First-principles data

formula & space group & theory & bulk modulus [GPa] \\
\hline
Ti2HfN3 & P2/m & GGA-PBE & 262 \\
MoGeSi & I4mm & PET-OMat-S (machine-learned potential) & 175 \\
Li2HfWO6 & R3 & PET-OMat-S (machine-learned potential) & 128 \\
BVS4 & I-4 & PET-OMat-S (machine-learned potential) & 20 \\
ordered LaMg0.25Zn0.75 & Im-3m & r²SCAN & 44 \\
Ti4Fe3Co & Im-3m & PET-OMat-S (machine-learned potential) & 177 \\
Pt5Cu3Al2 & C2/m & SevenNet-l3i5 (machine-learned potential) & 186 \\
ordered AlP0.5As0.5 & R-3m & GGA-PBE & 91 \\
FeCoPdNi & Pmmm & EAM (force field) & 155 \\
La4Hf3ZrO14 & R-3m & r²SCAN & 174 \\
Ba4ZrTiSn2O12 & I4/mmm & MACE-MPA-0 (machine-learned potential) & 141 \\
Mo3S4Se2 & Cm & PET-OMAD-S+D3(BJ) (machine-learned potential) & 78 \\